compound & system & theory & remark & result \\
\hline
wurtzite AlN with Gd on 16.7% of the cation sites & (0001) film at 0% biaxial strain, one quasi-random Al40Gd8N48 cell, single domain & r2SCAN+rVV10 & this method missed its lab check & piezoelectric constant d33,f of a clamped film (along its normal) 5.24 pm/V \\
Ce-doped polar orthorhombic ZrO2 (Pca2₁) with Ce on 6.25% of cation sites & (001) film at +2% biaxial strain, one quasi-random Zr30Ce2O64 cell, single domain, axis 1 the long one and 3 along the polarization as counted from fluorite & PBEsol & not checked against measurements & piezoelectric constant d33,f of a clamped film (along its normal) -6.98 pm/V \\
Y-doped polar orthorhombic Hf0.5Zr0.5O2 (Pca2₁) with Y on 6.25% of cation sites and charge-compensating vacancies on 1.56% of O sites & (001) film at -2% biaxial strain, one quasi-random Hf15Zr15Y2O63 cell, single domain, axis 1 the long one and 3 along the polarization as counted from fluorite & r²SCAN & not checked against measurements & piezoelectric constant d33,f of a clamped film (along its normal) -1.68 pm/V \\
Ti-doped polar orthorhombic ZrO2 (Pca2₁) with Ti on 12.5% of cation sites & (001) film at -2% biaxial strain, one quasi-random Zr28Ti4O64 cell, single domain, axis 1 the long one and 3 along the polarization as counted from fluorite & r²SCAN & not checked against measurements & piezoelectric constant d33,f of a clamped film (along its normal) -3.91 pm/V \\
polar orthorhombic (Pca21) Hf0.5Zr0.5O2 with V on 12.5% of the cation sites and compensating vacancies on 3.12% of the cation sites & stress-free, one quasi-random Zr14Hf13V4O64 cell, single domain, axis 1 the long one and 3 along the polarization as counted from fluorite & r2SCAN+rVV10 & not checked against measurements & piezoelectric constant d33,f of a clamped film (along c) -11.39 pm/V \\
Gd-doped polar orthorhombic Hf0.5Zr0.5O2 (Pca2₁) with Gd on 6.25% of cation sites and charge-compensating vacancies on 1.56% of O sites & (111) film at +1% biaxial strain, one quasi-random Hf15Zr15Gd2O63 cell, single domain, axis 1 the long one and 3 along the polarization as counted from fluorite & PBEsol & not checked against measurements & piezoelectric constant d33,f of a clamped film (along its normal) -1.25 pm/V \\
wurtzite GaN doped with 33.3% Lu on the cation sites & (0001) film at -3% biaxial strain, one quasi-random Ga32Lu16N48 cell, single domain & r2SCAN+rVV10 & this method missed its lab check & piezoelectric constant d33,f of a clamped film (along its normal) 3.11 pm/V \\
wurtzite AlN co-doped with Mg (16.7% of cation sites) and Hf (16.7% of cation sites) & (0001) film at +3% biaxial strain, one quasi-random Al32Mg8Hf8N48 cell, single domain & PBEsol & the same calculation in r2SCAN+rVV10 missed its lab check & piezoelectric constant d33,f of a clamped film (along its normal) 29.12 pm/V \\
wurtzite AlN doped with 8.33% Sc on the cation sites & (0001) film at +2% biaxial strain, one quasi-random Al44Sc4N48 cell, single domain & LDA & not checked against measurements & piezoelectric constant d33,f of a clamped film (along its normal) 9.56 pm/V \\
wz-ZnO & (0001) film at 0% biaxial strain, single domain & PBEsol & not checked against measurements; may be wrong, to judge by measurements & piezoelectric constant d33,f of a clamped film (along its normal) 5.74 pm/V \\
wurtzite GaN co-doped with Zn (16.7% of cation sites) and Hf (16.7% of cation sites) & (0001) film at 0% biaxial strain, one quasi-random Ga32Zn8Hf8N48 cell, single domain & r²SCAN & the same calculation in r2SCAN+rVV10 missed its lab check & piezoelectric constant d33,f of a clamped film (along its normal) 5.36 pm/V \\
polar orthorhombic (Pca21) HfO2 with Sr on 3.12% of the cation sites and compensating vacancies on 1.56% of the O sites & (111) film at +2% biaxial strain, one quasi-random Hf31SrO63 cell, single domain, axis 1 the long one and 3 along the polarization as counted from fluorite & r²SCAN & not checked against measurements & piezoelectric constant d33,f of a clamped film (along its normal) -1.79 pm/V \\
polar orthorhombic (Pca21) Hf0.5Zr0.5O2 with Ge on 6.25% of the cation sites and Ti on 6.25% of the cation sites & stress-free, one quasi-random Hf14Zr14Ge2Ti2O64 cell, single domain, axis 1 the long one and 3 along the polarization as counted from fluorite & HSE06 & not checked against measurements; the polar phase is strongly distorted; functionals disagree widely & piezoelectric constant d33,f of a clamped film (along c) -9.76 pm/V \\
wurtzite Al0.67Sc0.33N with La on 16.7% of the cation sites & (0001) film at -3% biaxial strain, one quasi-random Al24Sc16La8N48 cell, single domain & LDA & the same calculation in r2SCAN+rVV10 missed its lab check & piezoelectric constant d33,f of a clamped film (along its normal) 7.52 pm/V \\
wurtzite GaN doped with 8.33% La on the cation sites & (0001) film at +3% biaxial strain, one quasi-random Ga44La4N48 cell, single domain & LDA & the same calculation in r2SCAN+rVV10 missed its lab check & piezoelectric constant d33,f of a clamped film (along its normal) 4.54 pm/V \\
Nd-doped polar orthorhombic ZrO2 (Pca2₁) with Nd on 6.25% of cation sites and charge-compensating vacancies on 1.56% of O sites & (111) film at 0% biaxial strain, one quasi-random Zr30Nd2O63 cell, single domain, axis 1 the long one and 3 along the polarization as counted from fluorite & PBEsol & not checked against measurements & piezoelectric constant d33,f of a clamped film (along its normal) -2.58 pm/V \\
wurtzite AlN doped with 33.3% Gd on the cation sites & (0001) film at -1% biaxial strain, one quasi-random Al32Gd16N48 cell, single domain & r2SCAN+rVV10 & this method missed its lab check & piezoelectric constant d33,f of a clamped film (along its normal) 6.31 pm/V \\
wurtzite AlN co-doped with Mg (8.33% of cation sites) and Si (8.33% of cation sites) & (0001) film at -3% biaxial strain, one quasi-random Al40Mg4Si4N48 cell, single domain & PBEsol & the same calculation in r2SCAN+rVV10 missed its lab check & piezoelectric constant d33,f of a clamped film (along its normal) 2.50 pm/V \\
wurtzite AlN doped with 33.3% La on the cation sites & (0001) film at -1% biaxial strain, one quasi-random Al32La16N48 cell, single domain & LDA & the same calculation in r2SCAN+rVV10 missed its lab check & piezoelectric constant d33,f of a clamped film (along its normal) 4.80 pm/V \\
orthorhombic Pca2₁ ZrO2 & (111) film at +2% biaxial strain, single domain, axis 1 the long one and 3 along the polarization as counted from fluorite & r2SCAN+rVV10 & not checked against measurements & piezoelectric constant d33,f of a clamped film (along its normal) -1.13 pm/V \\
Mg-doped polar orthorhombic HfO2 (Pca2₁) with Mg on 3.12% of cation sites and charge-compensating vacancies on 1.56% of O sites & (111) film at 0% biaxial strain, one quasi-random Hf31MgO63 cell, single domain, axis 1 the long one and 3 along the polarization as counted from fluorite & LDA & not checked against measurements & piezoelectric constant d33,f of a clamped film (along its normal) -1.18 pm/V \\
polar o-HfO2 co-doped on the cation sublattice with Al (6.25%) and Nb (6.25%) & (001) film at 0% biaxial strain, one quasi-random Hf28Al2Nb2O64 cell, single domain, axis 1 the long one and 3 along the polarization as counted from fluorite & LDA & not checked against measurements & piezoelectric constant d33,f of a clamped film (along its normal) -3.85 pm/V \\
wurtzite Al0.75Sc0.25N doped with 8.33% La on the cation sites & (0001) film at -3% biaxial strain, one quasi-random Al32Sc12La4N48 cell, single domain & r²SCAN & the same calculation in r2SCAN+rVV10 missed its lab check & piezoelectric constant d33,f of a clamped film (along its normal) 5.93 pm/V \\
polar orthorhombic (Pca21) Hf0.5Zr0.5O2 & (101) film at -1% biaxial strain, one quasi-random Hf16Zr16O64 cell, single domain, axis 1 the long one and 3 along the polarization as counted from fluorite & r²SCAN & not checked against measurements & piezoelectric constant d33,f of a clamped film (along its normal) -5.00 pm/V \\
wurtzite AlN co-doped with Ca (16.7% of cation sites) and Hf (16.7% of cation sites) & (0001) film at +3% biaxial strain, one quasi-random Al32Ca8Hf8N48 cell, single domain & r2SCAN+rVV10 & this method missed its lab check & piezoelectric constant d33,f of a clamped film (along its normal) 14.79 pm/V \\
wurtzite GaN doped with 16.7% Y on the cation sites & (0001) film at +3% biaxial strain, one quasi-random Ga40Y8N48 cell, single domain & LDA & the same calculation in r2SCAN+rVV10 missed its lab check & piezoelectric constant d33,f of a clamped film (along its normal) 8.04 pm/V \\
polar orthorhombic (Pca21) Hf0.5Zr0.5O2 with La on 12.5% of the cation sites and compensating vacancies on 3.12% of the O sites & (111) film at +2% biaxial strain, one quasi-random Hf14Zr14La4O62 cell, single domain, axis 1 the long one and 3 along the polarization as counted from fluorite & PBEsol & not checked against measurements; the polar phase is strongly distorted & piezoelectric constant d33,f of a clamped film (along its normal) 0.28 pm/V \\
Ge-doped polar orthorhombic ZrO2 (Pca2₁) with Ge on 6.25% of cation sites & (111) film at 0% biaxial strain, one quasi-random Zr30Ge2O64 cell, single domain, axis 1 the long one and 3 along the polarization as counted from fluorite & r2SCAN+rVV10 & not checked against measurements & piezoelectric constant d33,f of a clamped film (along its normal) -3.76 pm/V \\
Ca-doped polar orthorhombic HfO2 (Pca2₁) with Ca on 3.12% of cation sites and charge-compensating vacancies on 1.56% of O sites & (111) film at +1% biaxial strain, one quasi-random Hf31CaO63 cell, single domain, axis 1 the long one and 3 along the polarization as counted from fluorite & PBEsol & not checked against measurements & piezoelectric constant d33,f of a clamped film (along its normal) -1.23 pm/V \\
Mg-doped polar orthorhombic Hf0.5Zr0.5O2 (Pca2₁) with Mg on 3.12% of cation sites and charge-compensating vacancies on 1.56% of O sites & (001) film at -1% biaxial strain, one quasi-random Zr16Hf15MgO63 cell, single domain, axis 1 the long one and 3 along the polarization as counted from fluorite & r²SCAN & not checked against measurements & piezoelectric constant d33,f of a clamped film (along its normal) -2.09 pm/V \\
polar o-HfO2 co-doped on the cation sublattice with La (6.25%) and Ta (6.25%) & (001) film at -2% biaxial strain, one quasi-random Hf28La2Ta2O64 cell, single domain, axis 1 the long one and 3 along the polarization as counted from fluorite & PBEsol & not checked against measurements & piezoelectric constant d33,f of a clamped film (along its normal) -2.31 pm/V \\
wurtzite AlN doped with 16.7% B on the cation sites & (0001) film at -2% biaxial strain, one quasi-random Al40B8N48 cell, single domain & r2SCAN+rVV10 & this method missed its lab check; linear only in small strains; functionals disagree widely & piezoelectric constant d33,f of a clamped film (along its normal) -2.59 pm/V \\